crystal  case  theory  remark  result
Si(110) surface with all other surface sites capped by H  reaction Si2H6(g) → SiH3* + SiH3* (dissociative adsorption) at two bonded surface atoms (bare Si and bare Si), 1.25 nm² surface cell  transition-state theory on r²SCAN+rVV10  this method missed its lab check on barriers  log10 of the gas-surface reaction rate in s⁻¹ per free site at a reactant gas pressure of 1 Torr and 400 °C 2.3; log10 of the gas-surface reaction rate in s⁻¹ per free site at a reactant gas pressure of 1 Torr and 600 °C 2.2; log10 of the gas-surface reaction rate in s⁻¹ per free site at a reactant gas pressure of 1 Torr and 800 °C 2.2; log10 of the gas-surface reaction rate in s⁻¹ per free site at a reactant gas pressure of 1 Torr and 1000 °C 2.2; log10 of the rate constant in s⁻¹ from the adsorbed state at 400 °C 10.0; log10 of the rate constant in s⁻¹ from the adsorbed state at 600 °C 10.5
α-cristobalite SiO2(101) with 4.9 single silanols per nm²  reaction O-SiHMe2* + H → O-SiHMe(CH2)* + H2 (hydrogen abstraction by a radical; following O-H* + SiH2Me2 → O-SiHMe2* + H2; the grafted Si is bonded to one O of the surface), 1.63 nm² cell  transition-state theory on RPBE//r²SCAN+rVV10  not checked against measurements  log10 of the pseudo-first-order rate constant (s⁻¹) for reaction of a free site with the gas at 1 Torr and 100 °C 2.3; log10 of the pseudo-first-order rate constant (s⁻¹) for reaction of a free site with the gas at 1 Torr and 200 °C 3.0; log10 of the pseudo-first-order rate constant (s⁻¹) for reaction of a free site with the gas at 1 Torr and 300 °C 3.4; log10 of the pseudo-first-order rate constant (s⁻¹) for reaction of a free site with the gas at 1 Torr and 400 °C 3.7